First-principles data

HSE06+D3 gives CrBr2 (Cmc21) (remark: not the ground state) a density of 4.191 g/cm³, a mean distance to the nearest neighbour of 2.538 Å, a lattice constant a of 3.649 Å, a lattice constant b of 7.297 Å, a lattice constant c of 12.61 Å and a mean distance from the Br site to its 2 nearest neighbours of 2.538 Å. In experiments on CrBr2 (C2/m), the density is 4.356 g/cm³.
HSE06 gives Mg5Ir6Al (Immm) a volume of 14.4 Å³ per atom.
r²SCAN+D3(BJ) gives C$_9$H$_5$F$_3$MoO$_3$ (P1) (at 4 GPa) (remark: doubtful) a hole mass (harmonic mean over directions) of 5.886 m_e.
SCAN+rVV10 gives NbWZr$_2$S$_8$ (P3m1) (at 0.5 GPa) a density of states within about 0.4 eV of the Fermi level of 0.318 states/eV per atom.
HSE12s gives BaAgGa$_2$ (Cmcm) a density of states within about 0.2 eV of the Fermi level of 0.429 states/eV per atom.
r2SCAN predicts that palmierite-type Ba$_3$Nb$_2$O$_8$ (R-3m) has a calculated smallest direct gap of 5.388 eV.
MACE-MPA-0 (machine-learned potential) gives LiAgSO$_4$ (I-4) a volume of 14.8 Å³ per atom.
PET-OMat-S (machine-learned potential) gives TiFe4Zn (F-43m) (+0.8% biaxial strain in the (110) plane) a volume of 12.6 Å³ per atom.
HSE06 gives Sr$_2$LaFe$_3$O$_9$ (P-3m1) a calculated band gap of 0.00 eV.
PBEsol+U gives BaMn2F6 (P-31m) (spins parallel) a calculated band gap of 3.21 eV.
rev-vdW-DF2 gives Mo$_4$Te$_7$Se (Cm) a volume of 24.8 Å³ per atom.
PBEsol predicts that Na2ScInCl6 (R3) (R3 order with 50% unlike pairs) has a formation energy of -1.77 eV per atom.